DFT results

ωB97X-D3(BJ) predicts that gaseous SiI(OMe)3⁻ (doublet, anion of: iodotrimethoxysilane) (remark: the ion is at best metastable) has a min Hirshfeld ρ_spin(OMe) over individual ligands of 0.04 and a max Hirshfeld ρ_spin(OMe) over individual ligands of 0.09.
ωB97X-D3(BJ) gives gaseous ZrCl2(OMe)2⁺ (doublet, cation of: dichlorodimethoxozirconium) a min Hirshfeld ρ_spin(OMe) over individual ligands of 0.02 and a max Hirshfeld ρ_spin(OMe) over individual ligands of 0.96.